{"compound": "wurtzite gallium(III) nitride", "system": "Li interstitial defect complexed with a Fe dopant on a Ga site (Li(i)–Fe(Ga)), charge 0, spin 2, about Cs symmetry, nucleus: Fe with 4 N at 1.97 to 2.15 Å and 1 Li at 2.33 Å, part of the defect and with the most spin", "method": "HSE06 hybrid DFT", "remark": "transition-metal guests' couplings missed their lab check; the orbital term is left out, and may be large", "isotropic ⁵⁷Fe hyperfine coupling a [MHz]": -11.6, "axial ⁵⁷Fe hyperfine coupling b (A∥ = a + 2b) [MHz]": 5.78}